DFT results

We ran r2SCAN+rVV10//rev-vdW-DF2 on Ir–F bond cleavage in adsorbed IrF on Ir(211), leaving Ir* and F* (remark: the same calculation in rev-vdW-DF2 missed its lab check) and found that its forward activation barrier from the adsorbed reactant is 0.81 eV.

We ran r2SCAN+rVV10 on the reaction Et2S → C4H9S* + H* (by C-H scission; Et2S = diethyl sulfide) on clean Mo(110) (slab cell with a surface area of 1.12 nm²) (remark: not checked against measurements) and found that its energy of the adsorbed products relative to the separated reactants, with surface annealing is -2.85 eV.

We ran transition-state theory on r2SCAN+rVV10 on one Ar atom in reduced-density amorphous SiO$_2$ (at one supercell's bottleneck, ringed by 8 Si and 8 O atoms and centred 2.36 Å from the nearest atom of the empty host, with a closest Ar–O contact of 2.73 Å) (remark: not checked against measurements; the glass is a bond-switching model; uncertain by an order of magnitude or more; a real film may be far more permeable) and found that its common logarithm of that cell's permeation coefficient in mol/(m s Pa) for a dilute gas at 25 °C is -25.4, its common logarithm of that cell's permeation coefficient in mol/(m s Pa) for a dilute gas at 200 °C is -21.2, its common logarithm of that cell's permeation coefficient in mol/(m s Pa) for a dilute gas at 400 °C is -19.0 and its common logarithm of that cell's permeation coefficient in mol/(m s Pa) for a dilute gas at 900 °C is -16.8.

When the aqueous-phase scission of the Si-C linkage by HF$_2$⁻ in the SiF$_3$-CH$_3$ cluster representing an organosilicate low-κ dielectric (1 further explicit water, etchant at 1 mol/L, associative path) is calculated with ωB97M-V/SMD//B3LYP-D4 (remark: this method missed its lab check; B3LYP-D4 and ωB97M-V disagree, so the saddle may be misplaced; with so few waters the separated reactants lie too high, so the etchant seems too reactive), the gas-phase electronic contribution to ΔG‡ at 25 °C is 89.2 kJ/mol, the solvation part of ΔG$_{act}$ (continuum model, T = 25 °C) is -30.3 kJ/mol, the zero-point correction to the Gibbs free energy barrier at 25 °C is 6.0 kJ/mol, the thermal enthalpy contribution to ΔG‡ at 25 °C is -3.2 kJ/mol and the entropy term (-TΔS) of the free energy barrier at 25 °C is 58.9 kJ/mol.

We ran ωB97M-V//ωB97X-D3(BJ) on the gas-phase reaction CoCp(CO) + Si(NH2)4 → CoH(NHSi(NH2)3)Cp(CO) (second reactant: a molecular model of an amino group; surface modeled: silicon nitride) and found that its Eckart tunnelling correction κ at 100 °C for the highest transition state in the singlet channel is 1.9, its Eckart tunnelling correction κ at 200 °C for the highest transition state in the singlet channel is 1.5, its Eckart tunnelling correction κ at 300 °C for the highest transition state in the singlet channel is 1.3 and its Eckart tunnelling correction κ at 400 °C for the highest transition state in the singlet channel is 1.2.

When the reaction In* + 3 F* + 3 C2H6(g) → In vacancy + In(C2H5)3(g) + 3 HF(g) at a top In atom (originally bonded to 6 F) on (01$\bar{1}$2) InF$_3$ (A = 1.17 nm² per surface cell) is calculated with r2SCAN+rVV10 (remark: this method missed its lab check on which materials etch), the overall reaction energy per removed atom is 8.03 eV.

When a Zn atom (bonded to 4 O and 1 H; to 5 O without the defect; 1.70 Å from the defect) at interstitial H (charge -1; as H on metal; nearest metals Zn at 1.6 Å, Zn at 1.7 Å, In at 3.2 Å, In at 3.4 Å and Zn at 3.4 Å) in low-density non-crystalline InGaZnO$_4$ (mass density 5.53 g/cm³) is calculated with DFT (r2SCAN) (remark: not checked against measurements; a learned potential made the glass; usually not the lowest form at this charge; without the cell's charged background, about 0.2 eV higher per unit of positive charge; with the core hole its sign may differ), the Zn 1s binding energy shift without final-state effects, relative to the Zn average in the defect-free film is 0.26 eV and the change in the atom's initial-state Zn 1s binding energy on introducing the defect is 0.49 eV.

We ran RPBE on a gallium-on-aluminum substitution ($\mathrm{Ga_{Al}}$) in cubic NiAl (Pm$\bar{3}$m) (remark: not checked against measurements) and found that its ΔE$_f$ relative to the most stable Ga site (Ni-rich limit set by E$_f$ = 0 for a native defect) is 0.00 eV, its ΔE$_f$ relative to the most stable Ga site (Al-rich limit set by E$_f$ = 0 for a native defect) is 0.00 eV and its defect formation energy relative to the lowest-energy Ga site, with chemical potentials halfway between their extremes is 0.00 eV.

When substitutional F at the O site in a-InGaZnO with In:Ga:Zn = 5:1:3 (O site originally coordinated by Zn (2.10 Å) and three In (2.10, 2.12 and 2.33 Å)) is calculated with DD-PBE0 (remark: a learned potential made the glass; not checked against measurements; one site in one model; the ion has left its site, so it's more like an interstitial near a neutral vacancy), the transition level (+/−) below E$_c$ is -0.48 eV.

We ran ωB97M-V/SMD//B3LYP-D4 with no outer waters on the [Ni(C$_3$H$_4$N$_2$)$_2$(H$_2$O)$_4$]²⁺ complex in water (octahedral, triplet, ligand bound by 2 ring N, protonated at ring N ×2; ligand, in any protonation state: imidazole) and found that its Wiberg bond order between nickel and the coordinated ring nitrogen is 0.24, its Ni–O$_w$ Wiberg bond index (min) is 0.14 and its largest Wiberg index between nickel and any aqua ligand is 0.15.

We ran HISS on an O vacancy near the interface of amorphous HfO2 on amorphous Al2O3 (4.2 Å into the amorphous Al2O3 from interface 2, at a site bonded to 3 Al) (remark: one site in one model; shallow levels aren't counted; a nearby site is lower; a lower state of another sort isn't counted; a lower structure may be missing) and found that its stable charge state at the VBM of amorphous HfO$_2$ is 2 e and its thermodynamically stable charge state for E$_F$ at the a-HfO$_2$ CBM is 0.00 e.

When a bromine-on-nitrogen substitution ($\mathrm{Br_{N}}$) in wurtzite GaN (defect charge of +2) is calculated with DFT (PBEsol), the on-site force constant of Br along the softest direction is 10.9 eV/Å², the on-site force constant of Br along the intermediate principal axis is 10.9 eV/Å² and the on-site force constant of Br along the stiffest direction is 11.0 eV/Å².

When gaseous Ag(Me-amd)⁺ (doublet, cation of: (N,N'-dimethylacetamidinato)silver) is calculated with ωB97X-D3(BJ), the E$_{ZPE}$ is 3.528 eV.

We ran HSE06-D3(BJ)//r2SCAN+rVV10 with a CCSD(T) cluster correction on the etch step (*Si)GeCl3 + HCl(g) → *SiH + GeCl4(g) (HCl breaking the last Ge-Si back bond) on slab of Si(111) whose top-layer atoms are each capped with one H (1.15 nm² slab model) (remark: r2SCAN+rVV10 missed its lab check on barriers) and found that its activation energy from the adsorbed state is 2.81 eV, its transition state energy E$_{TS}$ referenced to the free reactants is 2.59 eV, its reverse activation barrier with respect to the adsorbed final state is 2.63 eV and its overall barrier height (greatest energy of any state above any preceding one, desorption steps included) is 2.81 eV.

We ran B2GP-PLYP-D3(BJ)//ωB97X-D3(BJ) on the gas-phase ion-pair formation e⁻ + WCl5(NHMe2) → WCl4(NHMe2)⁺ + Cl⁻ + e⁻ (remark: not checked against measurements) and found that its 0 K thermochemical threshold energy is 6.62 eV.

When an isolated pair of neutral Te and Hf atoms (lowest electronic state found, classical scattering by the repulsive part of the potential, by centre-of-mass energy) is calculated with scalar-relativistic r2SCAN (remark: not checked against measurements), the transport cross-section σ$_{tr}$ at E = 100 eV is 5.71 Å², the transport cross-section σ$_{tr}$ at E = 300 eV is 3.65 Å², the transport cross-section σ$_{tr}$ at E = 1000 eV is 2.07 Å² and the transport cross-section σ$_{tr}$ at E = 3000 eV is 1.16 Å².